Calculated properties

Task: estimate the PBEsol result for ZrO₂ + 3.12 at.% Sr (cation basis), orthorhombic Pbca, antipolar, with 1.56% of O sites empty to balance the dopant charge (clamped to the polar phase's (111) plane at +2% biaxial strain, in its own lowest orientation, one quasi-random Zr31SrO63 cell) (remark: not checked against measurements).
Answer: total energy relative to the ferroelectric orthorhombic (Pca2_1) film -0.7 meV per formula unit